[optB88-vdW//rev-vdW-DF2] reaction AlCpI2* → AlCpI* + I* on Al/Ir-terminated IrAl(110) (remark: the same calculation in rev-vdW-DF2 missed its lab check; no saddle was found on the path): energy of the proposed path's top above the adsorbed reactant = 0.29 eV, energy of the proposed path's top relative to the gas-phase reactant = -3.14 eV
[r2SCAN+rVV10//rev-vdW-DF2] reaction Zn(C2H5)(acac)* → Zn(acac)* + C2H5* on Ni(111), acac: acetylacetonate (remark: the same calculation in rev-vdW-DF2 missed its lab check; no saddle, as the path falls straight to the products): energy of the proposed path's top above the adsorbed reactant = 0.42 eV, energy of the proposed path's top relative to the gas-phase reactant = -2.05 eV
[rev-vdW-DF2] scission of surface-bound Rh(PF3)3 into surface-bound Rh(PF3)2 and PF3 on Rh(111) (remark: this method missed its lab check; a bond is so stretched that an adsorbate may be little more than its pieces; the path may not begin at the reactant's pose; no saddle, as the path falls straight to the products; the top lies below the separated reactants or products): energy of the proposed path's top above the adsorbed reactant = -0.01 eV
[optB88-vdW//rev-vdW-DF2] dissociation of Ir(cyclo[C(CHCH3)CHCHCHCH])(CHD)* into Ir(CHD)* and cyclo[C(CHCH3)CHCHCHCH]* on the Ir(211) surface, chd: 1,3-cyclohexadiene (remark: the same calculation in rev-vdW-DF2 missed its lab check; an earlier saddle may be higher; no saddle, and the path may rise further): energy of the proposed path's top above the adsorbed reactant = 0.30 eV
[optB88-vdW//rev-vdW-DF2] the reaction CHCCHCCH* → CHCCH* + CHC* on Al-terminated RuAl(100) (remark: the same calculation in rev-vdW-DF2 missed its lab check; no saddle was found on the path): energy of the proposed path's top above the adsorbed reactant = 1.73 eV
[r2SCAN+rVV10//rev-vdW-DF2] NbH3* → NbH2* + H* on the Si-terminated NbSi2(10-12) surface (remark: the same calculation in rev-vdW-DF2 missed its lab check; the surface itself rearranges; no saddle, and the path may rise further): energy of the proposed path's top above the adsorbed reactant = 0.10 eV
[r2SCAN+rVV10//rev-vdW-DF2] Si3H8* → SiH3SiHSiH3* + H* on Co/Si-terminated CoSi(100) (remark: the same calculation in rev-vdW-DF2 missed its lab check; an adsorbate has partly split; it probably has a faster way to split; no saddle was found on the path; the slab's lower magnetic state isn't used): energy of the proposed path's top above the adsorbed reactant = 0.31 eV
[RPBE//rev-vdW-DF2] reaction AlCpI2* → AlI2* + (Cp)* on Al-terminated γ-TiAl(110) (remark: no saddle was found on the path): energy of the proposed path's top above the adsorbed reactant = 0.39 eV, energy of the proposed path's top relative to the gas-phase reactant = -0.18 eV
[rev-vdW-DF2] Ta(HCl)(NH2)Cl3* → Ta(NH2)Cl3* + HCl* on the N-terminated ε-TaN(10-11) surface (remark: this method missed its lab check; freeing the products takes more than this barrier; no saddle, and the path may rise further; a reactant or product has no intact minimum): energy of the proposed path's top above the adsorbed reactant = 0.00 eV
[r2SCAN+rVV10//rev-vdW-DF2] elementary step *SiH4 → *SiH3 + *H on Si-terminated C54-TiSi2(111) in the presence of 3.7 preadsorbed N(CH3)2 per nm², 1.36 nm² surface supercell (remark: the same calculation in rev-vdW-DF2 missed its lab check on clean surfaces' barriers; an adsorbed state may be short-lived; it may split as it lands; the barrier may be far too high, as the top wasn't joined to the reactant; no saddle, as the path falls straight to the products): energy of the proposed path's top above the adsorbed reactant = 0.41 eV
[optB88-vdW//rev-vdW-DF2] surface reaction MoOBr3_ads → MoBr3_ads + O_ads on tetragonal MoSi2(110) terminated by both Mo and Si atoms (remark: the same calculation in rev-vdW-DF2 missed its lab check; no saddle, as the path falls straight to the products): energy of the proposed path's top above the adsorbed reactant = 0.75 eV
[r2SCAN+rVV10//rev-vdW-DF2] Co(CO)4* fragmentation step giving Co(CO)3* + CO* on a CoAl(110) slab with an Al/Co mixed termination (remark: the same calculation in rev-vdW-DF2 missed its lab check; it probably has a faster way to split; no saddle, as the path falls straight to the products; the slab's lower magnetic state isn't used): energy of the proposed path's top above the adsorbed reactant = 0.08 eV, energy of the proposed path's top relative to the gas-phase reactant = -3.99 eV
[optB88-vdW//rev-vdW-DF2] reaction SiClN(C(CH3)(NCH3))(CH3)* → Me-amd* + SiCl* on Sc/Si-terminated ScSi(010) (axes c < a < b), Me-amd: N,N'-dimethylacetamidinate (remark: the same calculation in rev-vdW-DF2 missed its lab check; the program warned about an electronic state; the barrier may be far too high, as the path may not begin at the reactant's lowest pose; no saddle was found on the path; further bonds break past the saddle): energy of the proposed path's top above the adsorbed reactant = 0.75 eV
[RPBE//rev-vdW-DF2] Al(CH3)(ads) → Al(ads) + CH3(ads) on W(110) (remark: no saddle, as the path falls straight to the products): energy of the proposed path's top above the adsorbed reactant = 1.06 eV
[r2SCAN+rVV10//rev-vdW-DF2] splitting of a C6 chain into CCCCC and a single carbon atom (all adsorbed) on the silicon-terminated (111) face of NiSi2, chain-C6: a chain of bare carbon atoms (remark: the same calculation in rev-vdW-DF2 missed its lab check; the surface itself rearranges; no saddle, and the path may rise further; the top lies below the separated reactants or products): energy of the proposed path's top above the adsorbed reactant = 1.53 eV
[RPBE//rev-vdW-DF2] reaction Al(dmap)I2* → Al(dmap)I* + I* on Al/Ni-terminated NiAl(110), dmap: 1-dimethylamino-2-propoxide (remark: a bond is so stretched that an adsorbate may be little more than its pieces; the barrier may be far too high, as the path may not begin at the reactant's lowest pose; the path may not begin at the reactant's pose; no saddle was found on the path; the reactant is unbound in this method, so this means little): energy of the proposed path's top above the adsorbed reactant = 0.10 eV